* low-density a-InGaZnO4 (ρ = 5.24 g/cm³), In atom (neighbours O at 2.08, 2.10, 2.21, 2.23, 2.29 and 2.63 Å; nearest metal Zn at 2.89 Å), defect-free, melt-quenched sample 1: r²SCAN ΔSCF (remark: not checked against measurements; a learned potential made the glass) core-level In 3d binding-energy shift (relative to its element's mean in the defect-free film) 0.48 eV